Within r²SCAN, an In atom (bonded to 6 O; 3.17 Å from the defect) at interstitial H (charge -1; as a hydroxyl; nearest metals Ga at 2.4 Å, In at 2.6 Å, In at 2.7 Å, In at 2.8 Å and In at 3.2 Å) in amorphous In-Ga-Zn oxide (In:Ga:Zn = 4:1:1) (remark: not checked against measurements; a learned potential made the glass; metals trap two of the electrons, and in HSE06 such forms are almost never as stable as charge +1; includes a lasting rearrangement of the glass; without the cell's charged background, about 0.2 eV higher per unit of positive charge; with the core hole its sign may differ) is found to have an initial-state ΔBE(In 1s) vs. the In mean in the defect-free film of 0.42 eV and a change in the atom's initial-state In 1s binding energy on introducing the defect of 0.07 eV. Within r2SCAN+rVV10, S on O's site near the interface of amorphous Al2O3 on monolayer MoS2 (1.0 Å into the amorphous Al2O3 from interface 1, at a site bonded to 3 Al, Fermi level at the VBM of monolayer MoS2, against orthorhombic S8 and O2 molecules) (remark: one site in one model; not checked against measurements) is found to have a ΔE_f, charge state 0 of 3.17 eV. the reaction Al(CH3)2Cl* → Al(CH3)2* + Cl* on Ni(111) was studied in RPBE//rev-vdW-DF2 (remark: this method puts whole depositions too far uphill; a bond is so stretched that an adsorbate may be little more than its pieces; a pose with a barely broken bond is lower), where its reaction energy at infinite separation of the adsorbed species equals -0.24 eV. Within CCSD(T)//PBE0-D3(BJ), the gas-phase reaction CH2ICHO → CH2CHO + I is found to have a Δ_rH(298 K) of 198.4 kJ/mol. Within ωB97X-D3(BJ), the transition state of the gas-phase reaction Si(CH3)3(NHSi(CH3)3) + Si(O)(OSiH3)3 → Si(CH2)(CH3)2(NHSi(CH3)3) + Si(OH)(OSiH3)3 (doublet path; second reactant: a molecular model of a non-bridging oxygen, which is an Si-O radical; surface modeled: silica) is found to have an imaginary-mode wavenumber (magnitude) of 312 cm^-1, a sum of Hirshfeld charges on the atoms of the first reactant of 0.12 e and a N_α − N_β on the first reactant fragment of 0.27. Si-alloyed polar Pca2₁ ZrO₂ with Si on 6.25% of cation sites (uniform switching with polar-spacer interchange, (001) film, ε_biax = -3%, one quasirandom Zr₃₀Si₂O₆₄ cell) was studied in HSE06 on r2SCAN+rVV10 geometries (remark: not checked against measurements), where its ferroelectric switching barrier equals 43.6 meV per formula unit. (0001)-oriented α-quartz SiO₂ taken from a bare surface of siloxane bridges to a loading of 2.8 adsorbed HBr per nm² (lateral cell area of 1.44 nm²) was studied in r2SCAN+rVV10 (remark: a rebuilt layer, which a real surface needn't reach; from a provisional projection), where its average ICOHP of the Br-Si bonds for added Br coordinated to 1 Si equals -7.55 eV and its mean ICOBI per Br–Si bond, added Br with 1 Si neighbours equals 0.96. lithium metaniobate (No. 161) (LiNbO₃-type crystal, [101̄0] compressive loading, cell otherwise free to relax) was studied in HSE06 on r2SCAN geometries (remark: past the first instability in r2SCAN; on a coarse k-mesh that may miss the band edges), where its E_g at σ_max(r2SCAN) equals 3.48 eV. Within HSE06, interstitial Ru in GeSi3 (P-4m2) (an ordered alloy, with the pure elements as reservoirs) (remark: a lower state may be missing; a hybrid suits this metal reservoir poorly; not checked against measurements) is found to have an E_form (E_F at midgap) of 1.51 eV, a ground-state defect charge for E_F − E_V = E_g/2 of 0.00 e, a formation energy in the +1 charge state with the Fermi level at the valence band maximum of 1.37 eV and a formation energy in the 0 charge state with the Fermi level at the valence band maximum of 1.51 eV. Within RPBE//r2SCAN+rVV10, O-covered cubic TaN(100) at a coverage of 1.3 O atoms/nm², starting from the clean surface (lateral cell area of 0.77 nm²) (remark: a rebuilt layer, which a real surface needn't reach; the starting surface has a lower form) is found to have an electron work function of 3.79 eV and a work function change relative to the unmodified surface of 0.85 eV. the reaction Rh(EtCp)(chd)* → Rh(EtCp)* + chd* on Rh(211) (chd: 1,3-cyclohexadiene) was studied in harmonic transition-state theory on r2SCAN+rVV10//rev-vdW-DF2 (remark: the same calculation in rev-vdW-DF2 missed its lab check on barriers; DFT didn't follow the whole path; the slab's lower magnetic state isn't used), where its log10 of the forward rate coefficient in s⁻¹ at 200 °C equals 12.2, its log10 of the forward rate coefficient in s⁻¹ at 300 °C equals 12.5, its log10 of the forward rate coefficient in s⁻¹ at 400 °C equals 12.7, its log10 of the site-normalized backward rate constant in s⁻¹ at unit coverages, 300 °C equals -3.4 and its log10 of the reaction probability per incident gas molecule at 300 °C equals 0.0. the reaction CCCC* → 2 C2* on Co/Si-terminated CoSi(100) was studied in harmonic transition-state theory on optB88-vdW//rev-vdW-DF2 (remark: the same calculation in rev-vdW-DF2 missed its lab check on barriers), where its log10 of the forward rate coefficient in s⁻¹ at 200 °C equals 0.4, its log10 of the forward rate coefficient in s⁻¹ at 300 °C equals 2.5, its log10 of the forward rate coefficient in s⁻¹ at 400 °C equals 3.9 and its log10 of the site-normalized backward rate constant in s⁻¹ at unit coverages, 300 °C equals 3.0. Mo(CO)6 adsorbed on a full inhibitor layer of butyltrihydroxysilane (bound by Si(nBu)(OH)3 + NH2* → SiC4H11O3* + NH3; 3.4 per nm²) on amorphous Si₃N₄ with 4.3×10¹⁴ cm⁻² NH₂ and 4.3×10¹⁴ cm⁻² NH (lateral cell area: 1.16 nm²) was studied in HSE06-D3(BJ)//r2SCAN+rVV10 (remark: not checked against measurements; one patch of a glass that a learned potential made; the slab has a lower form), where its energy change on adsorption of the intact molecule (negative if bound) equals -0.53 eV. The etch step (*Ge)GeCl3 → *GeCl + GeCl2(g) (GeCl2 leaving; once the site has reacted with 2 HCl) on Ge(100)-(2×1), with one Cl on each dimer atom (1.28 nm² cell) was studied in HSE06-D3(BJ)//r2SCAN+rVV10 with a CCSD(T) cluster correction (remark: r2SCAN+rVV10 missed its lab check on barriers; includes the strain of a crowded layer), where its barrier height equals 1.16 eV and its reverse reaction barrier with the products still adsorbed equals 1.01 eV. An In atom (bonded to 6 O; 3.79 Å from the defect) at an O vacancy (charge 0; the missing O was bonded to 1 In and 2 Ga; nearest metals Ga at 1.6 Å, Ga at 1.6 Å, In at 2.1 Å, Zn at 3.2 Å and In at 3.2 Å) in amorphous mixed oxide of indium, gallium and zinc in the atomic proportions 2:1:1 was studied in r²SCAN (remark: not checked against measurements; a learned potential made the glass; with the core hole its sign may differ), where its initial-state ΔBE(In 1s) vs. the In mean in the defect-free film equals -0.18 eV and its change in the atom's initial-state In 1s binding energy on introducing the defect equals -0.07 eV. A Zn atom (bonded to 4 O; 3.54 Å from the defect) at an O vacancy (charge 0; the missing O was bonded to 1 In and 2 Ga; nearest metals Ga at 1.5 Å, In at 1.9 Å, Ga at 2.7 Å, Zn at 3.2 Å and Zn at 3.3 Å) in amorphous InGaZnO4 of low density (4.75 g/cm³) was studied in HSE06 on r2SCAN geometries (remark: such values missed their lab check; a learned potential made the glass), where its zinc-67 quadrupolar coupling C_Q equals 46.6 MHz. Within ωB97M-V//ωB97X-D3(BJ), the gas-phase oxidative addition IrCp(CO) + H2O → IrHCp(OH)(CO) is found to have an Eckart transmission coefficient at 100 °C for the highest-energy transition state of the singlet path of 1, an Eckart transmission coefficient at 200 °C for the highest-energy transition state of the singlet path of 1, an Eckart transmission coefficient at 300 °C for the highest-energy transition state of the singlet path of 1 and an Eckart transmission coefficient at 400 °C for the highest-energy transition state of the singlet path of 1. The reaction Mg-O + HF → Mg-F + H-O of one molecule with one Mg-O bond in amorphous phase of MgSiO₃ (at one 3.05 Å bond picked as typical, with the attacked Mg bonded to 5 O, and the leaving O to 2 Si at angles of 77° and 149° to the bond) was studied in r2SCAN+rVV10 (remark: this method missed its lab check on reaction energies; a learned potential made the glass; other bonds change too; the search is unsure in glasses with a metal; the attacked bond doesn't fully break; counted from a lower form of the glass), where its overall reaction energy from the free gas molecule and guest-free glass to the product (negative if downhill) equals 0.20 eV. Within PBE0-D3(BJ) on r2SCAN+rVV10 geometries, one CO molecule in hydrogenated amorphous silicon carbide (SiC:H) with 42% H (modelled as Si40C44H60) (at one cell's lowest site, centred 2.84 Å from the nearest atom of the undisturbed glass, closest contact O to H 2.60 Å) (remark: not checked against measurements; the glass is a bond-switching model; for the intact gas, which may also react with the glass) is found to have a solution energy E_sol (gas-phase reference, negative = bound) of -0.37 eV. One He atom in amorphous phase of Si₄O₅N₂ (passing through a ring of 8 Si, 3 N and 5 O at one periodic cell's bottleneck, centred 1.98 Å from the nearest atom of the undisturbed structure, closest contact 2.21 Å between He of the gas and O of the glass) was studied in r2SCAN on r2SCAN+rVV10 geometries (remark: not checked against measurements; a learned potential made the glass), where its energy barrier for permeation from the gas phase to the highest saddle point on the most favourable path through the glass equals 0.51 eV and its E_TS − E_min for diffusion (TS: highest point of the easiest path through the glass, min: lowest-energy site) equals 0.50 eV. Y-substituted m-phase ZrO₂ (P21/c) with an Y cation fraction of 12.5% and a compensating O-vacancy fraction of 3.12% (zero pressure, one Zr₂₈Y₄O₆₂ SQS) was studied in r2SCAN+rVV10 (remark: not checked against measurements; a more distorted form of the stress-free polar phase is lower), where its energy relative to the polar orthorhombic Pca2_1 phase equals -29.4 meV per formula unit. Within LC-ωPBE-D3(BJ)/SMD//B3LYP-D4 with no outer waters, the aqueous conversion of [Ge(C3H3O4)(OH)3] (tetrahedral, singlet, ligand bound by 1 carboxyl O, protonated at carboxyl O) to [Ge(C3H2O4)(OH)2(H2O)2] (octahedral, singlet, ligand bound by 2 carboxyl O) (balanced by liquid water; ligand, in any protonation state: malonate) (remark: not checked against measurements) is found to have a standard-state Gibbs free energy change (25 °C) of 29.2 kJ/mol. Within LAK on r2SCAN geometries, a Ga atom (neighbours O at 1.80, 1.85 and 1.88 Å; H at 1.58 Å; nearest metal In at 2.99 Å; 1.58 Å from the defect) at an O vacancy holding one H (charge -1; as H on metal; the missing O was bonded to 1 In and 2 Ga; nearest metals Ga at 1.8 Å, In at 2.0 Å, Ga at 2.7 Å, Ga at 3.0 Å and Ga at 3.5 Å) in amorphous In-Ga mixed oxide with a molar In-to-Ga ratio of 3:1 (remark: such values missed their lab check; a learned potential made the glass; it may ionize in a larger cell; metals trap two of the electrons, and in HSE06 such forms are almost never as stable as charge +1) is found to have a ⁷¹Ga C_Q of 14.6 MHz and an EFG tensor asymmetry of 0.65. gaseous TiCpBr2⁺ (singlet, cation of: dibromo(cyclopentadienyl)titanium) was studied in ωB97X-D3(BJ), where its Hirshfeld charge of the titanium atom equals 0.53 e, its Hirshfeld partial charge on the cyclopentadienyl (Cp) ligand equals 0.46 e and its partial charge per Br atom (Hirshfeld) equals 0.01 e.